Computed values

formula	symmetry	case	functional	remark	sole stable charge state [e]
3C-carborundum	-	substitutional Pb impurity at the Si site	HSE06 hybrid DFT	-	0.00
monoclinic zirconium oxide	P21/c	substitutional Hf impurity at the Zr site	r2SCAN with HSE06 band edges	a further charge may be stable	0.00
tetragonal stannous oxide	-	substitutional vanadium impurity at the Sn site	HSE06 hybrid DFT	this method missed its lab check	0.00
α-germanium monotelluride	R3m	substitutional Se impurity at the Te site	HSE06 hybrid DFT	this method missed its lab check	0.00
wurtzite zinc(II) oxide	P63mc	Ar interstitial	r2SCAN with HSE06 band edges	a lower state may be missing; a further charge may be stable	0.00